Computed values

Task: estimate the r²SCAN ΔSCF on r²SCAN+rVV10 geometries result for a surface Ni atom (bonded to 6 Si, and to Ru of the adsorbate; 1.3 Å below the adsorbate-free surface's top heavy atom) beside intact adsorbed Ru(EtCp)2 on clean NiSi(010) surface (indexed in Pnma with b as the shortest axis) (coverage 0.44 per nm²) (remark: its lab check passed, but had no case like this; the thin slab distorts; the surface is metastable, as it has a lower form; partly dissociated, with a bond stretched by over 18%; its calibration, in a metal, may not carry over).
Answer: core-level Ni 2p3/2 binding energy (from the Fermi level, calibrated to one measured line) 853.39 eV

Q: What does PBEsol ΔSCF on r²SCAN+rVV10 geometries give for a surface Ni atom (bonded to 9 Ni, and to O of the adsorbate; level with the adsorbate-free surface's top heavy atom; one of 3 alike) beside reacted MoO2Cl2 (split into ClMoO2 (on Ni) and Cl (on Ni)) on uncovered (111) face of nickel (coverage 1.20 per nm²) (remark: its lab check passed, but had no case like this; its calibration, in a metal, may not carry over; other products may be lower; about the mean of a spin-split line)?
A: The core-level Ni 2p3/2 binding energy (from the Fermi level, calibrated to one measured line) is 851.93 eV.